{"formula": "C13H9NO4", "sg": "P-1", "xc": "r²SCAN+rVV10 shifted to the HSE06 gap", "α at 589 nm (direct transitions only) [per μm]": 28}
{"formula": "C26H20N2O4S4", "sg": "P-1", "xc": "r²SCAN+rVV10 shifted to the HSE06 gap", "α at 589 nm (direct transitions only) [per μm]": 23}
{"formula": "OsBr5Cl", "sg": "P-1", "xc": "r²SCAN+rVV10 shifted to the HSE06 gap", "α at 589 nm (direct transitions only) [per μm]": 29}
{"formula": "LiPaBr4", "sg": "C2/m", "xc": "r²SCAN+rVV10 shifted to the HSE06 gap", "α at 589 nm (direct transitions only) [per μm]": 14}
{"formula": "C4H12I5N", "sg": "C2/c", "xc": "r²SCAN+rVV10 shifted to the HSE06 gap", "α at 589 nm (direct transitions only) [per μm]": 24}
{"formula": "SnNS", "sg": "P21/c", "xc": "r²SCAN+rVV10 shifted to the HSE06 gap", "α at 589 nm (direct transitions only) [per μm]": 6.4}
{"formula": "Li2Cr2TiS6", "sg": "C2/m", "xc": "r²SCAN shifted to the HSE06 gap", "α at 589 nm (direct transitions only) [per μm]": 26}
{"formula": "MnCl2F", "sg": "C2/m", "xc": "r²SCAN+U shifted to the HSE06 gap", "α at 589 nm (direct transitions only) [per μm]": 2.9}
{"formula": "Na2Ni5O10", "sg": "P-1", "xc": "r²SCAN+U shifted to the HSE06 gap", "α at 589 nm (direct transitions only) [per μm]": 22}
{"formula": "C6N4S2Cl2", "sg": "P21/c", "xc": "r²SCAN+rVV10 shifted to the HSE06 gap", "α at 589 nm (direct transitions only) [per μm]": 23}
{"formula": "silicon monotelluride", "sg": "Cm", "xc": "r²SCAN+rVV10 shifted to the HSE06 gap", "α at 589 nm (direct transitions only) [per μm]": 15}
{"formula": "Y3ZrO6", "sg": "R-3", "xc": "r²SCAN shifted to the HSE06 gap", "α at 589 nm (direct transitions only) [per μm]": 3.6}
{"formula": "Ag2CrO2(PO4)", "sg": "C2/m", "xc": "r²SCAN+U shifted to the HSE06 gap", "α at 589 nm (direct transitions only) [per μm]": 9.5}
{"formula": "NaCa3RhO6", "sg": "R-3c", "xc": "r²SCAN shifted to the HSE06 gap", "α at 589 nm (direct transitions only) [per μm]": 11}
{"formula": "Nb3SBr3Cl4", "sg": "P3m1", "xc": "r²SCAN+rVV10 shifted to the HSE06 gap", "α at 589 nm (direct transitions only) [per μm]": 5.7}
{"formula": "Li3Sc3RhO8", "sg": "R-3m", "xc": "r²SCAN shifted to the HSE06 gap", "α at 589 nm (direct transitions only) [per μm]": 7.6}
{"formula": "SrTiH5", "sg": "Pnma", "xc": "r²SCAN shifted to the HSE06 gap", "α at 589 nm (direct transitions only) [per μm]": 29}
{"formula": "NaPaOS2", "sg": "Cmcm", "xc": "r²SCAN shifted to the HSE06 gap", "α at 589 nm (direct transitions only) [per μm]": 5.2}
{"formula": "K3Bi3TiS8", "sg": "R-3m", "xc": "r²SCAN+rVV10 shifted to the HSE06 gap", "α at 589 nm (direct transitions only) [per μm]": 50}
{"formula": "C10H4Cl2N4S4", "sg": "P21/c", "xc": "r²SCAN+rVV10 shifted to the HSE06 gap", "α at 589 nm (direct transitions only) [per μm]": 3.1}
{"formula": "Ag3CuCl8", "sg": "C2/m", "xc": "r²SCAN+rVV10 shifted to the HSE06 gap", "α at 589 nm (direct transitions only) [per μm]": 29}
{"formula": "Na3LiU2Te6", "sg": "C2/m", "xc": "r²SCAN+rVV10 shifted to the HSE06 gap", "α at 589 nm (direct transitions only) [per μm]": 14}
{"formula": "Sr3Os2O10", "sg": "C2/m", "xc": "r²SCAN shifted to the HSE06 gap", "α at 589 nm (direct transitions only) [per μm]": 22}
{"formula": "CuAmCl6", "sg": "C2/m", "xc": "r²SCAN+rVV10 shifted to the HSE06 gap", "α at 589 nm (direct transitions only) [per μm]": 9.2}
{"formula": "La(SeO3)2", "sg": "P21/c", "xc": "r²SCAN shifted to the HSE06 gap", "α at 589 nm (direct transitions only) [per μm]": 19}
{"formula": "Yb2MgRuO6", "sg": "R-3", "xc": "r²SCAN shifted to the HSE06 gap", "α at 589 nm (direct transitions only) [per μm]": 0.00}
{"formula": "KAuTe3", "sg": "C2/c", "xc": "r²SCAN+rVV10 shifted to the HSE06 gap", "α at 589 nm (direct transitions only) [per μm]": 33}
{"formula": "Mg2Cr3O8", "sg": "P-1", "xc": "r²SCAN+U shifted to the HSE06 gap", "α at 589 nm (direct transitions only) [per μm]": 3.8}
{"formula": "InB4O7", "sg": "Pmn21", "xc": "r²SCAN shifted to the HSE06 gap", "α at 589 nm (direct transitions only) [per μm]": 11, "theoretical maximum power conversion efficiency of a 0.5 μm thick solar cell from direct absorption [%]": 14.7}
{"formula": "La4Au3O4Cl", "sg": "Amm2", "xc": "r²SCAN shifted to the HSE06 gap", "α at 589 nm (direct transitions only) [per μm]": 5.4}
{"formula": "GaPuCl5", "sg": "C2/c", "xc": "r²SCAN+rVV10 shifted to the HSE06 gap", "α at 589 nm (direct transitions only) [per μm]": 4.5}
{"formula": "C10H10N4NiS4", "sg": "C2/c", "xc": "r²SCAN+rVV10 shifted to the HSE06 gap", "α at 589 nm (direct transitions only) [per μm]": 0.0050}